r2SCAN on PBEsol geometries gives randomly placed Al vacancies in Mo3Al (Pm-3n) (6.2 per 100 lattice sites, or 25% of the Al sites) a DOS at E_F of 0.51 states/(eV atom).

r2SCAN on PBEsol geometries gives a random distribution of Al on the Nb sublattice of tetragonal Al3Nb intermetallic (No. 139) (tetragonal D022, Nb-site defect fraction 48%, equivalent to 12.0 in every 100 lattice sites) (remark: a cell changed shape, which a film might not allow) a DOS at E_F of 0.34 states/(eV atom).

PBEsol on rescaled r2SCAN geometries predicts that a freestanding (111) thin film (t = 2.37 nm) of cubic Ag (No. 225) (10 monolayers) has a DOS at E_F of 0.277 states/(eV atom).

DFT-PBEsol gives a random distribution of Ru on the Al sublattice of tetragonal Ru2Al3 intermetallic (No. 139) (12.0 defects per 100 lattice sites, i.e. 20% of the Al sublattice) (remark: run without spin, though such a defect may be magnetic; a cell changed shape, which a film might not allow) a DOS at E_F of 0.62 states/(eV atom).

PBEsol on rescaled r2SCAN geometries gives a freestanding (100) thin film (t = 1.16 nm) of cubic Ir (No. 225) (6 layers of atoms, upper face decorated with ordered chlorine adatoms at an areal density of 6.7 nm⁻²) a N(E_F) per atom of the conductor of 0.880 states/(eV atom).

PBEsol on rescaled r2SCAN geometries predicts that a free-standing 0.65 nm diameter [2-1-10] nanowire of VSi2 (P6222) (12 atoms per repeat, as V4Si8) (remark: partly reconstructed from the ideal cut; functionals differ widely on its moments) has a DOS at E_F of 0.605 states/(eV atom).

PBEsol + non-self-consistent spin-orbit coupling on rescaled r2SCAN geometries predicts that a free-standing 0.73 nm thick (100) film of PtAl (P213) (6 atomic layers, both faces Al/Pt-terminated and cut 0.92 Å above the next Al/Pt layer) has a DOS at E_F of 0.340 states/(eV atom).

RPBE on rescaled r2SCAN geometries gives a freestanding (110) thin film (t = 0.68 nm) of tetragonal WSi2 (tungsten silicide) (No. 139) (3 layers of atoms, upper face decorated with ordered chlorine adatoms at an areal density of 5.6 nm⁻²) a N(E_F) per atom of the conductor of 0.741 states/(eV atom).

RPBE on rescaled r2SCAN geometries predicts that a free-standing [2-1-10] nanowire (d = 1.09 nm) of hexagonal WC (tungsten carbide) (No. 187) (26-atom W13C13 repeat unit) (remark: functionals differ widely on its moments; its moments gain little, and may vanish with more k-points; another spin state competes) has a DOS at E_F of 0.425 states/(eV atom).

LDA on PBEsol geometries gives a random distribution of Cl on the N sublattice of cubic TiN (titanium nitride) (No. 225) (12.0 defects per 100 lattice sites, i.e. 24% of the N sublattice) a DOS at E_F of 0.51 states/(eV atom).

PBEsol on rescaled r2SCAN geometries gives a free-standing 1.79 nm thick (110) film of W (Im-3m) (8 atomic layers) a DOS at E_F of 0.595 states/(eV atom).

PBEsol on rescaled r2SCAN geometries gives a freestanding (001) thin film (t = 0.84 nm) of orthorhombic NiSi (nickel silicide) (No. 62) (12-atomic-layer slab, Si-terminated on both sides, unrelaxed spacing of 0.59 Å to the subsurface Ni layer, ordered N adlayer of 5.9 atoms/nm² on the top surface) a N(E_F) per atom of the conductor of 0.475 states/(eV atom).

r2SCAN on PBEsol geometries predicts that silicon atoms randomly occupying vanadium lattice sites in cubic V3Si (vanadium silicide) (No. 223) (6.2 defects per 100 lattice sites, i.e. 8% of the V sublattice) has a DOS at E_F of 0.84 states/(eV atom).

DFT-PBEsol predicts that randomly placed interstitial H atoms in IrAl (Pm-3m) (2.8 per 100 lattice sites) has a DOS at E_F of 0.28 states/(eV atom).

PBEsol + non-self-consistent spin-orbit coupling on rescaled r2SCAN geometries predicts that a freestanding (100) thin film (t = 1.16 nm) of cubic Ta (No. 229) (7 monolayers) has a DOS at E_F of 1.12 states/(eV atom).

DFT-PBEsol gives randomly placed Pt atoms on Si sites in Pt2Si (I4/mmm) (6.1 per 100 lattice sites, or 18% of the Si sites) (remark: even the perfect host changes shape in PBEsol, so it may not keep this structure; a cell changed shape, which a film might not allow) a DOS at E_F of 0.38 states/(eV atom).

PBEsol on rescaled r2SCAN geometries predicts that a free-standing [100] nanowire (d = 0.44 nm) of tetragonal TaAs (tantalum arsenide) (No. 109) (3-atom TaAs2 repeat unit) (remark: the relaxation wasn't fully converged) has a DOS at E_F of 0.702 states/(eV atom).

r2SCAN on PBEsol geometries predicts that random vacancies on the Al sublattice of tetragonal TiAl intermetallic (No. 123) (2.9 defects per 100 lattice sites, i.e. 6% of the Al sublattice) has a DOS at E_F of 0.81 states/(eV atom).

PBEsol on rescaled r2SCAN geometries gives a free-standing 0.98 nm diameter [111] nanowire of CoSi (P213) (54 atoms per repeat, as Co27Si27) (remark: partly reconstructed from the ideal cut) a DOS at E_F of 0.664 states/(eV atom).

DFT-r2SCAN gives a free-standing 0.65 nm diameter [100] nanowire of Al3Sc (Pm-3m) (8 atoms per repeat, as Al6Sc2) (remark: another spin state competes) a DOS at E_F of 0.652 states/(eV atom).

LDA on PBEsol geometries gives random vacancies on the Si sublattice of hexagonal Pd2Si (palladium silicide) (No. 189) (3.2 defects per 100 lattice sites, i.e. 10% of the Si sublattice) (remark: many defects may have changed form on relaxing) a DOS at E_F of 0.31 states/(eV atom).

r2SCAN on PBEsol geometries predicts that randomly placed Re vacancies in Re2Al (I4/mmm) (6.2 per 100 lattice sites, or 9% of the Re sites) has a DOS at E_F of 0.48 states/(eV atom).

r2SCAN on PBEsol geometries gives atomic site-swapping disorder in tetragonal CuAl2 intermetallic (No. 140) (S_LRO = 0.74, versus 1 for the ordered crystal and 0 for random site occupancy) a DOS at E_F of 0.31 states/(eV atom) and an energy per atom relative to the perfect crystal of 0.068 eV atom⁻¹.

LDA on PBEsol geometries gives a random distribution of Si on the Sc sublattice of orthorhombic ScSi (scandium silicide) (No. 63) (6.2 defects per 100 lattice sites, i.e. 12% of the Sc sublattice) (remark: many defects may have changed form on relaxing) a DOS at E_F of 0.54 states/(eV atom).

DFT-PBEsol predicts that a random distribution of C on the N sublattice of trigonal Ta2N (tantalum nitride) (No. 164) (3.0 defects per 100 lattice sites, i.e. 9% of the N sublattice) has a DOS at E_F of 0.38 states/(eV atom).

DFT-r2SCAN predicts that a freestanding (112) thin film (t = 1.09 nm) of tetragonal TaP (tantalum phosphide) (No. 109) (Ta-terminated upper face, dissimilar lower face, 10 atomic layers) (remark: magnetic here, unlike the bulk, perhaps spuriously; functionals differ widely on its moments) has a DOS at E_F of 0.544 states/(eV atom).

PBEsol on rescaled r2SCAN geometries predicts that a free-standing [001] nanowire (d = 0.45 nm) of orthorhombic Ru2Si (ruthenium silicide) (No. 62) (9-atom Ru6Si3 repeat unit) (remark: partly reconstructed from the ideal cut) has a DOS at E_F of 0.955 states/(eV atom).

RPBE on rescaled r2SCAN geometries predicts that a freestanding (100) thin film (t = 0.72 nm) of cubic Cu (No. 225) (4 layers of atoms, upper face decorated with ordered hydrogen adatoms at an areal density of 7.8 nm⁻²) has a N(E_F) per atom of the conductor of 0.280 states/(eV atom).

DFT-PBEsol gives randomly located boron interstitial defects (B_i) in cubic Al (No. 225) (2.9 defects per 100 lattice sites) a DOS at E_F of 0.40 states/(eV atom).

r2SCAN on PBEsol geometries predicts that random vacancies on the Rh sublattice of orthorhombic RhSi (rhodium silicide) (No. 62) (12.0 defects per 100 lattice sites, i.e. 24% of the Rh sublattice) has a DOS at E_F of 0.30 states/(eV atom).

DFT-r2SCAN predicts that a freestanding (110) thin film (t = 1.21 nm) of cubic NiAl intermetallic (No. 221) (6 layers of atoms, upper face decorated with ordered hydrogen adatoms at an areal density of 8.6 nm⁻²) has a N(E_F) per atom of the conductor of 0.385 states/(eV atom).

LDA on PBEsol geometries gives randomly placed Al vacancies in Al5Mo (R-3c) (6.2 per 100 lattice sites, or 8% of the Al sites) (remark: many defects may have changed form on relaxing) a DOS at E_F of 0.35 states/(eV atom).